DFT results

Task: estimate the ωB97M-V/SMD//B3LYP-D4 result for Nb-N bond breaking at the oxidized surface of niobium nitride (modeled by the cluster NbO(OH)2-NHNbO(OH)2) by an aqueous F⁻ etchant (plus 3 explicit H2O, etchant conc. 1 M, route beginning with attachment of the incoming group to the metal) (remark: this method missed its lab check; the metal has fewer neighbors than in many solids, so may react far more easily than its film; the metal may hold too few waters; ωB97M-V's barriers on metals are below measured ones; forms with a further bridge, which can be much lower, were left out).
Answer: continuum solvation contribution to ΔG‡ at 25 °C -31.2 kJ mol⁻¹, zero-point energy contribution to the Gibbs free energy of activation at 25 °C -9.1 kJ mol⁻¹, ΔH‡_thermal (25 °C, excl. ZPE) 1.9 kJ mol⁻¹ and contribution of the entropy of activation to ΔG‡ at 25 °C (−TΔS‡) -3.8 kJ mol⁻¹